Calculated properties

DFT-r2SCAN predicts that the recoil ejection of H from the surface of Ge(110):H (1 H on each outermost Ge) (outermost H atom with 1 H-Ge bond to the surface, recoil along the outward surface normal, 1.36 nm² cell, 0 K) (remark: Bader's method divides the host's own bonds unreliably) has a mean Bader charge on the bonded Ge neighbors before the kick of 0.28 e.